Calculated properties

bare (111)-oriented copper surface, surface Cu atom (bonded to 9 Cu, and to Co of the adsorbate; level with the adsorbate-free surface's top heavy atom) beside intact adsorbed CoCp(CO)2, coverage 1.14 per nm² | RPBE ΔSCF on r2SCAN+rVV10 geometries (remark: its lab check passed, but had no case like this) | Cu 2p3/2 XPS peak position on a Fermi-referenced binding-energy scale calibrated with one measured line 932.60 eV | Cu 2p3/2 binding energy shift relative to the substrate peak -0.21 eV